Simulation summary

A hydrogen–gallium defect pair (H_i–Ga_Al) in θ-Al2O3 (C2/m) (charge -1, C1 symmetry, atom: the defect's H, with 2 Al as neighbours) was studied in r2SCAN meta-GGA, where its on-site force constant along the stiffest axis (all other atoms fixed) equals 15.6 eV/Å², its on-site force constant along the intermediate principal axis (all other atoms fixed) equals 11.9 eV/Å², its on-site force constant along the softest direction (all other atoms fixed) equals 5.38 eV/Å² and its ΔZPE (H − D, harmonic approximation) equals 91 meV.
B on Ga's site next to interstitial Ga in wurtzite GaN (P63mc) (charge 0, Cs symmetry, atom: the defect's B, with 1 N and 2 Ga as neighbours) was studied in r2SCAN meta-GGA, where its on-site force constant along the stiffest axis (all other atoms fixed) equals 60.1 eV/Å², its on-site force constant along the intermediate principal axis (all other atoms fixed) equals 17.6 eV/Å² and its on-site force constant along the softest direction (all other atoms fixed) equals 5.34 eV/Å².
A gallium–beryllium defect pair (Ga_As–Be_Ga) in AsGa (charge -1, C3v symmetry, atom: the defect's Be, with 3 As as neighbours) was studied in r2SCAN meta-GGA, where its on-site force constant along the stiffest axis (all other atoms fixed) equals 9.35 eV/Å², its on-site force constant along the intermediate principal axis (all other atoms fixed) equals 9.35 eV/Å² and its on-site force constant along the softest direction (all other atoms fixed) equals 2.77 eV/Å².
Within r2SCAN meta-GGA, a carbon self-interstitial in cubic diamond (C) (charge -2, Cs symmetry, atom: the defect's C, with 4 C as neighbours) (remark: the structure may be metastable in r2SCAN) is found to have an on-site force constant along the stiffest axis (all other atoms fixed) of 84.2 eV/Å², an on-site force constant along the intermediate principal axis (all other atoms fixed) of 62.1 eV/Å² and an on-site force constant along the softest direction (all other atoms fixed) of 39.6 eV/Å².
A zirconium–aluminum defect pair (Zr_La–Al_La) in hexagonal La2O3 (P-3m1) (charge +1, C1 but nearly Cs symmetry, atom: the defect's Al, with 4 O as neighbours) was studied in r2SCAN meta-GGA, where its on-site force constant along the stiffest axis (all other atoms fixed) equals 28.4 eV/Å², its on-site force constant along the intermediate principal axis (all other atoms fixed) equals 23.2 eV/Å² and its on-site force constant along the softest direction (all other atoms fixed) equals 20.0 eV/Å².
P on Si's site next to Y on Hf's site in HfSiO4 (I41/amd) (charge 0, C2v symmetry, atom: the defect's P, with 4 O as neighbours) was studied in r2SCAN meta-GGA, where its on-site force constant along the stiffest axis (all other atoms fixed) equals 73.5 eV/Å², its on-site force constant along the intermediate principal axis (all other atoms fixed) equals 61.9 eV/Å² and its on-site force constant along the softest direction (all other atoms fixed) equals 54.9 eV/Å².
Within r2SCAN meta-GGA, a vacancy–phosphorus defect pair (V_Si–P_Si) in 4H-CSi (4H polytype, charge -3, Cs symmetry, atom: the defect's P, with 4 C as neighbours) (remark: the defect has a further local mode, which wasn't calculated) is found to have an on-site force constant along the stiffest axis (all other atoms fixed) of 39.9 eV/Å², an on-site force constant along the intermediate principal axis (all other atoms fixed) of 28.3 eV/Å² and an on-site force constant along the softest direction (all other atoms fixed) of 24.9 eV/Å².
Within r2SCAN meta-GGA, a hydrogen–zinc defect pair (H_i–Zn_Ga) in CuAu-I ordered In0.5Ga0.5As (In and Ga in alternate (001) planes (the real alloy is mostly random), charge 0, Cs symmetry, atom: the defect's H, with 1 As as neighbours) is found to have an on-site force constant along the stiffest axis (all other atoms fixed) of 16.2 eV/Å², an on-site force constant along the intermediate principal axis (all other atoms fixed) of 0.87 eV/Å², an on-site force constant along the softest direction (all other atoms fixed) of 0.60 eV/Å² and a ΔZPE (H − D, harmonic approximation) of 54 meV.
A silicon–carbon defect pair (Si_Hf–C_O) in HfO2 (Pca21) (charge +1, at a 4-fold site of O, C1 symmetry, atom: the defect's C, with 1 O, 1 Si and 2 Hf as neighbours) was studied in r2SCAN meta-GGA, where its on-site force constant along the stiffest axis (all other atoms fixed) equals 32.0 eV/Å², its on-site force constant along the intermediate principal axis (all other atoms fixed) equals 18.4 eV/Å² and its on-site force constant along the softest direction (all other atoms fixed) equals 6.41 eV/Å².
Within r2SCAN meta-GGA, a nitrogen–hydrogen defect pair (N_i–H_i) in AlN (charge +1, C1 symmetry, atom: the defect's N, with 1 H, 1 N and 2 Al as neighbours) is found to have an on-site force constant along the stiffest axis (all other atoms fixed) of 51.1 eV/Å², an on-site force constant along the intermediate principal axis (all other atoms fixed) of 40.2 eV/Å² and an on-site force constant along the softest direction (all other atoms fixed) of 20.8 eV/Å².
Within r2SCAN meta-GGA, a sodium–silver defect pair (Na_Zn–Ag_Zn) in OZn (charge 0, Cs symmetry, atom: the defect's Na, with 4 O as neighbours) (remark: a nearby empty level may soften the modes too much) is found to have an on-site force constant along the stiffest axis (all other atoms fixed) of 6.82 eV/Å², an on-site force constant along the intermediate principal axis (all other atoms fixed) of 6.56 eV/Å² and an on-site force constant along the softest direction (all other atoms fixed) of 5.95 eV/Å².
Within r2SCAN meta-GGA, a hydrogen–selenium defect pair (H_i–Se_S) in molybdenite (MoS2) (P63/mmc) (2H polytype, at the measured lattice, charge -1, Cs symmetry, atom: the defect's H, with 1 S as neighbours) is found to have an on-site force constant along the stiffest axis (all other atoms fixed) of 11.4 eV/Å², an on-site force constant along the intermediate principal axis (all other atoms fixed) of 2.15 eV/Å², an on-site force constant along the softest direction (all other atoms fixed) of 1.54 eV/Å² and a ΔZPE (H − D, harmonic approximation) of 57 meV.